{"formula": "dissociation of adsorbed N2H4 into adsorbed NH2NH and H on CH3-precovered Ru(0001) (5.9 CH3 per nm²)", "case": "1.02 nm² of surface per periodic cell", "xc": "optB88-vdW//rev-vdW-DF2", "remark": "the same calculation in rev-vdW-DF2 missed its lab check on clean surfaces' barriers; any barrier to entering the layer is left out", "apparent activation energy relative to the gas-phase reactant [eV]": -0.51}
{"formula": "reaction MoCp(CO)2(NO)* → MoCp(CO)2* + NO* on Mo(110) precovered with 4.6 NH per nm²", "case": "1.75 nm² of surface per periodic cell", "xc": "rev-vdW-DF2", "remark": "this method missed its lab check on clean surfaces' barriers; the saddle has no imaginary mode on a rigid slab; a lower path, on which other bonds change too, may exist", "apparent activation energy relative to the gas-phase reactant [eV]": -4.61, "ΔEa,app (covered − clean), with gas-phase reference states [eV]": 1.01}
{"formula": "the reaction Ir(acac)(CO)2* → Ir(CH3C(O)CC(CH3)O)(CO)2* + H* on Ir(211) precovered with 7.7 NH per nm²", "case": "1.82 nm² cell, acac: acetylacetonate", "xc": "optB88-vdW//rev-vdW-DF2", "remark": "the same calculation in rev-vdW-DF2 missed its lab check on clean surfaces' barriers; the barrier may be far too high, as the path may not begin at the reactant's lowest pose", "apparent activation energy relative to the gas-phase reactant [eV]": -1.22, "ΔEa,app (covered − clean), with gas-phase reference states [eV]": 1.90}